- Al2 As1 In2 N1 Sb2 in #42: r²SCAN-L (remark: doubtful: it includes the strain energy of another functional's geometry) heat of formation -0.2 eV per atom
- Bi2 Ca1 Sr1 Zn1 in #36: PET-OMat-S (machine-learned potential) heat of formation -0.7 eV per atom
- Al3 Pd2 Y1 in #191: MACE-MPA-0 (machine-learned potential) heat of formation -0.9 eV per atom
- H1 Na2 P1 S4 in #8: optPBE-vdW heat of formation -0.8 eV per atom